First-principles data

clean tungsten (110) surface, reaction C11H26NSi* → C8H17* + C3H9NSi* at a full inhibitor layer of (dimethylamino)dimethyl(octyl)silane (bound by SiMe2(nOct)(NMe2) → SiC11H26N* + CH3*; 1.3 per nm²), slab cell with a surface area of 1.48 nm² by transition-state theory on r2SCAN+rVV10 (remark: this method missed its lab check on layers' densities and losses; an unconfirmed saddle; the products may lie far above their lowest places; the saddle may be that of another motion; with estimated vibrations) -> log10(k_−1/s⁻¹) for the reverse step at 250 °C 5.8
clean copper (111) surface, inhibitor layer of diethyl disulfide (bound by Et2S2 → 2 C2H5S*), slab cell with a surface area of 1.48 nm² by rev-vdW-DF2//r2SCAN+rVV10 (remark: r2SCAN+rVV10 missed its lab check on layers' densities and losses) -> saturation packing density, limited by available sites or by a loss of over 1.3 eV in energy gain relative to the first molecule 2.7 molecules per nm²
clean TiN(100) surface, bis(ethylcyclopentadienyl)ruthenium adsorbed on a full inhibitor layer of acetone (bound by acetone → C3H5O* + ½ H2; 3.4 per nm²), slab cell with a surface area of 1.78 nm² by rev-vdW-DF2//r2SCAN+rVV10 (remark: not checked against measurements) -> adsorption energy of the intact molecule, negative when bound -0.61 eV
clean ruthenium (0001) surface, reaction HfCl4 → HfCl3* + Cl* at a full inhibitor layer of benzenethiol (bound by PhSH → C6H5S* + ½ H2; 1.9 per nm²), 1.57 nm² supercell, gas pressure 10 Pa by transition-state theory on r2SCAN+rVV10 (remark: not checked against measurements; from a constrained structure, not a true saddle; may include the layer's own decomposition; the inhibitors move aside, over an unknown barrier; with estimated vibrations) -> log10(ν / s⁻¹) of the reaction out of the adsorbed state at 250 °C 13.1, log10 of the forward rate per site in s⁻¹ at 250 °C, ignoring the reverse reaction 4.1
amorphous HfO₂ surface with an OH density of 6.7 nm⁻², reaction O-H* + HfCl4 → O-HfCl3* + HCl at a full inhibitor layer of imidazole (bound by imidazole + OH* → C3H3N2* + H2O; 3.3 per nm²), slab cell with a surface area of 1.19 nm² by ωB97M-V//r2SCAN+rVV10 (remark: not checked against measurements; an unconfirmed saddle; one patch of a glass that a learned potential made) -> transition-state energy relative to the separated reactants -1.20 eV, activation energy from the adsorbed state 1.12 eV, shift of the transition-state energy by the inhibitor, inhibited less uninhibited surface, each at its best site 0.40 eV
amorphous SiO₂ surface with an OH density of 4.1 nm⁻², bis(ethylcyclopentadienyl)ruthenium adsorbed on a full inhibitor layer of phenylphosphonic acid (bound by PhPO3H2 + OH* → PC6H6O3* + H2O; 3.4 per nm²), slab cell with a surface area of 1.45 nm² by r2SCAN+rVV10 (remark: not checked against measurements; one patch of a glass that a learned potential made; the slab has a lower form) -> adsorption energy of the intact molecule, negative when bound -0.68 eV